crystal & space group & method & remark & B/G & longitudinal sound velocity [km/s] & shear sound velocity [km/s] & average sound speed v_avg [km/s] & Debye temperature T_D [K] & minimum lattice thermal conductivity κ_min [W m-1 K-1] \\
\hline
Fe-Ir compound Fe3Ir5 & Cmmm, orthorhombic & DFT-r2SCAN & metallic, and in good metals electrons carry most of the heat & 1.96 & 5.18 & 2.85 & 3.18 & 397 & 1.1 \\